First-principles data

1. Fe₅Pt₄Pd (P2/m), Al_{Fe} center (next to 4 Fe, 2 Pd and 6 Pt), on 1 of 20 sublattice sites: hybrid DFT (HSE06) (remark: doubtful: the cell isn't fully relaxed) density of electronic states g(E) within roughly 0.4 eV on either side of the Fermi level 0.250 states/eV per atom, degree of spin polarisation around E_F -38.45 %, M_tot per cell 71.03 Bohr magnetons, maximum local spin moment 3.668 Bohr magnetons
2. BSe (R3̄m): HSE06+D3(BJ) calculated smallest valence-to-conduction band gap at the same k-point 4.009 eV, median optical transition energy 7.223 eV
3. YSc₂N₃(1 0 0) (P2₁/m), film thickness 5.6 Å: DFT (LDA) (remark: doubtful: it includes the strain energy of another functional's geometry) surface formation energy 3.0 J m⁻²
4. Hf₃Zr₃GaBi₂(101̄0) (P6̄2m), film thickness 19.7 Å: DFT (r2SCAN) work function φ 3.6 eV
5. La12AgAl3 (P4/mmm), neutral La vacancy (site 4 of 5), 32-atom cell, from the pure elements: r2SCAN+rVV10+SOC (remark: doubtful: it includes the strain energy of another functional's geometry) defect formation energy 0.8 eV
6. AlB2-type MgB₂, Co_{Mg} center, on 1 of 8 sublattice sites: OFR2 substitution energy E_sub 0.6 eV
7. WTiMo₂Se₇S (P1), large pair separation: GFN1-xTB (tight binding) (remark: doubtful: it relaxed to a cell whose proportions differ from the given one's by over 8%) density of electronic states g(E) within roughly 0.4 eV on either side of the Fermi level 0.474 states/eV per atom, pair association energy (negative favors association) 0.083 eV
8. La2IrPd (Amm2), (010) surface, 5.9 Å film: PET-MAD-S 1.6 (machine-learned potential) surface formation energy 1.2 J m⁻²
9. MgCuP (F4̄3m), neutral Cu_{Mg} center, 24-atom supercell, elemental reference states: DFT (r2SCAN) defect formation energy 1.4 eV
10. SrNi₄In₂(1 0 1) (I4/mcm), film thickness 11.0 Å: DFT (r2SCAN) work function φ 3.5 eV
11. BeZn₂Te₃(1 0 0) (Imm2), film thickness 10.4 Å: HSE12 calculated band gap 2.8 eV
12. MgYSn₂ (P4/mmm), neutral Sn_{Y} center, 32-atom supercell, elemental reference states: r2SCAN+SOC defect formation energy 2.9 eV